Calculated properties

Within DFT-LDA, cubic Mg-Zr-Ir-Tl compound MgZrIrTl (F-43m) is found to have a volume per atom of 17.6 Å³/atom.

Hg3SSeTe (Imm2) was studied in r2SCAN meta-GGA, where its volume per atom equals 30.2 Å³/atom.

Within SCAN+rVV10, orthorhombic Ir-Rh-Al compound Ir2RhAl3 (Cmmm) ((001) biaxial strain, ε = -1%) is found to have a volume per atom of 12.8 Å³/atom.

ZnSiPSb (Cc) (+0.75% biaxial strain in the (001) plane) was studied in PBEsol+D3(BJ), where its volume per atom equals 22.1 Å³/atom.

monoclinic potassium sodium copper arsenide (K3NaCu2As2) (Pm) was studied in r2SCAN+D3(BJ), where its volume per atom equals 25.2 Å³/atom.

monoclinic In4NSbPAs (Cm) was studied in r2SCAN meta-GGA, where its volume per atom equals 25.3 Å³/atom.

Within r2SCAN meta-GGA, tetragonal La-Au compound LaAu4 (I4/mmm) is found to have a volume per atom of 21.7 Å³/atom.

monoclinic BiInSb2S6 (Cm) was studied in r2SCAN+D3(BJ), where its volume per atom equals 24.5 Å³/atom.